Calculated properties

crystal, space group, functional, result
tetragonal LiO5Sc4, I4/m, r²SCAN, formation energy per atom -3.18 eV/atom
monoclinic Cd2MgSe3, Cc, DD-RSH-CAM with spin-orbit coupling, theoretical band gap 2.67 eV